DFT (r2SCAN) predicts that Ni3Pd2Pt3 in C2/m has an average QTAIM atomic volume of Ni of 10.7 Å³, an average QTAIM atomic volume of Pd of 14.3 Å³ and an average QTAIM atomic volume of Pt of 16.5 Å³.

DFT (r2SCAN) gives Ag8BaZn4 in I4/mmm, tetragonal a volume-specific absorption cross-section σ_abs/V of a small sphere in H₂O (400–700 nm) of 23 μm²/μm³ and a volume-specific absorption cross-section σ_abs/V of a small sphere in H₂O (700–1350 nm) of 2.7 μm²/μm³.